Computed values

ilmenite NaBiO3 (11-20) (R-3, rhombohedral), 11.2 Å thick film by DFT-PBEsol => IP 6.92 eV